Simulation summary

[PET-OMat-S+D3(BJ) (machine-learned potential)] Al3BN2P2 (space group #115), +2.4% equibiaxial strain in (001), other strain components zero: ΔE vs. the undeformed cell = 13.84 meV/atom, mean in-plane stress σ_∥ (positive = tensile) = 6.963 GPa
[PET-MAD-S 1.6 (machine-learned potential)] In4AsPBi2 (space group #82), biaxial ε_∥ = +0.75%, (001) plane: ΔE vs. the undeformed cell = 0.675 meV/atom, mean in-plane stress σ_∥ (positive = tensile) = 0.446 GPa
[LAK] CuCaTeF (space group #129), +1.5% equibiaxial strain in (001), other strain components zero: ΔE vs. the undeformed cell = 2.560 meV/atom, mean in-plane stress σ_∥ (positive = tensile) = 1.780 GPa
[DFT (PBEsol)] SnBe2GeAs4 (space group #82), +2% equibiaxial strain in (001), other strain components zero: ΔE vs. the undeformed cell = 8.179 meV/atom, mean in-plane stress σ_∥ (positive = tensile) = 3.027 GPa
[DFT (PBEsol)] Zr2HfSiC4 (space group #156), +1.5% equibiaxial strain in (11-20), other strain components zero: ΔE vs. the undeformed cell = 7.391 meV/atom, mean in-plane stress σ_∥ (positive = tensile) = 5.278 GPa
[DFT (r2SCAN)] Ag2CdGeS4 (space group I-4), +0.75% biaxial strain in the (001) plane: ΔE vs. the undeformed cell = 0.368 meV/atom, mean in-plane stress σ_∥ (positive = tensile) = 0.338 GPa
[DFT (PBEsol)] FeMnNb4Ta4 (space group #65), uniaxial strain ε = +1.6% along [010] (remark: doubtful): ΔE vs. the undeformed cell = 3.402 meV/atom
[DFT (LDA)] orthorhombic caesium lead bromide, uniaxial strain ε = +2.4% along [100]: ΔE vs. the undeformed cell = 1.056 meV/atom, σ_uniaxial (tensile > 0) = 0.401 GPa
[SevenNet-0 (machine-learned potential)] Sc2Se3 (scandium sesquiselenide) (space group #62), biaxial ε_∥ = +1.5%, (001) plane: ΔE vs. the undeformed cell = 2.449 meV/atom, mean in-plane stress σ_∥ (positive = tensile) = 1.206 GPa
[PET-MAD-S 1.6+D3(BJ) (machine-learned potential)] Sn3GeSi6 (space group #160), [0001]–[11-20] shear strain: +3.38%: ΔE vs. the undeformed cell = 2.659 meV/atom, shear stress = 1.084 GPa
[MACE-MPA-0 (machine-learned potential)] Cd2Zn2S3Se (space group Cmm2), +2.4% uniaxial strain along [010]: ΔE vs. the undeformed cell = 2.473 meV/atom, σ_uniaxial (tensile > 0) = 1.371 GPa
[SevenNet-l3i5 (machine-learned potential)] MgTiCuZn (space group F-43m), +1% biaxial strain in the (110) plane: ΔE vs. the undeformed cell = 1.496 meV/atom, mean in-plane stress σ_∥ (positive = tensile) = 1.518 GPa